Calculated properties

crystal  system  functional  remark  result
adsorbed iridium cluster of 3 atoms on clean NiAl(110)  most stable 3D or vertical isomer  r2SCAN+rVV10  -  shortest Ir-Ir distance within the cluster 2.39 Å; shortest distance to a surface Ni atom 2.46 Å; net Bader charge on the cluster -2.38 e; net Hirshfeld spin moment on the cluster 1.4 μB; adhesion energy against the free cluster frozen in this shape (positive if bound) 8.73 eV
Ir ad-cluster of 2 atoms on Ta(110)  most stable 3D or vertical isomer  r2SCAN+rVV10  -  shortest Ir-Ir distance within the cluster 2.34 Å; shortest distance to a surface Ta atom 2.48 Å; net Bader charge on the cluster -1.38 e; net Hirshfeld spin moment on the cluster 1.7 μB; adhesion energy against the free cluster frozen in this shape (positive if bound) 7.47 eV
Ir_3 cluster on 1L-WSe2  energetically preferred flat adsorption geometry  r2SCAN+rVV10  the flat form isn't level  shortest Ir-Ir distance within the cluster 2.38 Å; shortest distance to a surface Se atom 2.31 Å; net Bader charge on the cluster -0.19 e; net Hirshfeld spin moment on the cluster 0.9 μB; adhesion energy against the free cluster frozen in this shape (positive if bound) 3.11 eV
2-atom Ir cluster on hydroxylated monoclinic HfO2(-111), with 2.3 terminal OH and 2.3 bridging OH per nm²  minimum-energy geometry found, adsorbate–surface reaction allowed  r2SCAN+rVV10  it reacts with the surface, and a lower structure may well be missing  shortest Ir-Ir distance within the cluster 2.54 Å; shortest distance to a surface O atom 1.92 Å; net Bader charge on the cluster -0.04 e; net Hirshfeld spin moment on the cluster 0.0 μB; adhesion energy against the free cluster frozen in this shape (positive if bound) 4.85 eV